DFT results

B2GP-PLYP-D3(BJ)//ωB97X-D3(BJ) gives gas-phase dissociative attachment (e + B(OH2) → H2O + B⁻) (remark: not checked against measurements; the neutral has a lower form) a thermochemical threshold energy at 0 K of -0.05 eV.

B2GP-PLYP-D3(BJ)//ωB97X-D3(BJ) gives the gas-phase dissociative ionization e⁻ + IrCl(OH) → Ir(OH) + Cl⁺ + 2 e⁻ (remark: not checked against measurements) a thermochemical threshold energy at 0 K of 16.84 eV.

ωB97M-V//ωB97X-D3(BJ) predicts that the gas-phase DEA channel CF3CH=CF2 + e⁻ → CF2CHCF2⁻ + F (parent molecule: 1,1,3,3,3-pentafluoropropene) (remark: not checked against measurements) has a thermochemical threshold energy at 0 K of 4.06 eV.

PBE0-D3(BJ)//ωB97X-D3(BJ) predicts that the formation of the CO⁺/Mo(CO)4(PH3)⁻ ion pair in electron collisions with free Mo(CO)5(PH3) molecules (remark: not checked against measurements) has a thermochemical threshold energy at 0 K of 14.15 eV.

ωB97M-V//ωB97X-D3(BJ) predicts that the ionizing electron–W(CO)3(N2) collision in the gas phase that yields the W(CO)2(N2) cation, a neutral CO fragment and 2 free electrons (remark: not checked against measurements; far from the other functionals) has a thermochemical threshold energy at 0 K of 9.56 eV.

CCSD(T)//ωB97X-D3(BJ) gives the gas-phase dissociative ionization e⁻ + WOCl3 → WCl3⁺ + O + 2 e⁻ (remark: not checked against measurements; some of this molecule's thresholds have a large triples correction; a ground state's spin is unsure) a thermochemical threshold energy at 0 K of 15.31 eV.

r²SCAN-D4//ωB97X-D3(BJ) predicts that the gas-phase dissociative ionization e⁻ + MgCp(SH) → MgCp + SH⁺ + 2 e⁻ (remark: not checked against measurements) has a thermochemical threshold energy at 0 K of 13.91 eV.

CCSD(T)//ωB97X-D3(BJ) gives Cl atom elimination from SOCl upon gas-phase electron capture to leave the SO⁻ anion (remark: not checked against measurements) a thermochemical threshold energy at 0 K of 1.17 eV.